{"formula": "(110) NiCoGeSi surface", "sg": "#25", "case": "d_slab = 4.4 Å", "xc": "PET-OMat-S (machine-learned potential)", "remark": "doubtful", "surface energy [J/m²]": 0.94}
{"formula": "MgPt2Ni", "sg": "I4/mmm", "case": "(100) surface, 3.9 Å film", "xc": "HSE", "remark": "doubtful: it includes the strain energy of another functional's geometry", "surface energy [J/m²]": 1.76}
{"formula": "(100) Ni₂CeP₂ surface", "sg": "#139", "case": "d_slab = 3.9 Å", "xc": "PBEsol+SOC", "surface energy [J/m²]": 1.73}
{"formula": "(010) CuCo₃Nb₂ surface", "sg": "#40", "case": "d_slab = 12.3 Å", "xc": "r²SCAN", "surface energy [J/m²]": 2.53}
{"formula": "(112̄0) MgLiH₃ surface", "sg": "#148", "case": "d_slab = 9.9 Å", "xc": "PET-OMat-S+D3(BJ) (machine-learned potential)", "surface energy [J/m²]": 0.82}
{"formula": "(112̄0) Ni₅Co surface", "sg": "#187", "case": "d_slab = 6.1 Å", "xc": "r²SCAN", "surface energy [J/m²]": 2.48}
{"formula": "(100) CuNiCo surface", "sg": "#129", "case": "d_slab = 3.7 Å", "xc": "EAM (force field)", "surface energy [J/m²]": 2.04}
{"formula": "(100) SnMgN₂ surface", "sg": "#33", "case": "d_slab = 11.8 Å", "xc": "HSE", "surface energy [J/m²]": 1.76}
{"formula": "(001) RhZrMg surface", "sg": "#62", "case": "d_slab = 16.3 Å", "xc": "r²SCAN+rVV10", "remark": "doubtful: it includes the strain energy of another functional's geometry", "surface energy [J/m²]": 2.13}
{"formula": "(110) Ru₂HfGe surface", "sg": "#225", "case": "d_slab = 4.4 Å", "xc": "SevenNet-0 (machine-learned potential)", "surface energy [J/m²]": 1.55}
{"formula": "(100) InCu₃ surface", "sg": "#139", "case": "d_slab = 5.7 Å", "xc": "r²SCAN", "surface energy [J/m²]": 1.30}
{"formula": "Cu7Al3", "sg": "C2/m", "case": "(110) surface, 3.6 Å film", "xc": "GGA-PBEsol", "remark": "doubtful: the cells may differ in a second way, such as a distortion that only some of them made, so their differences needn't come from the stated change", "surface energy [J/m²]": 1.67}